DFT results

Formula & Symmetry & System & Theory & Mean atomic volume [Å3/atom] \\
\hline
Al$_{2}$CuAgS$_{4}$ & I-42m & +1.5% biaxial strain in the (001) plane & SevenNet-l3i5 (machine-learned potential) & 20 \\
ordered Hf$_{0.8}$Ti$_{0.2}$C & R-3m & - & GGA-PBEsol & 12 \\